Calculated properties

[WC] osmium monosilicide (Pm-3m, cubic): D(E) averaged from about 0.2 eV below to about 0.2 eV above E_F = 0.133 states/eV per atom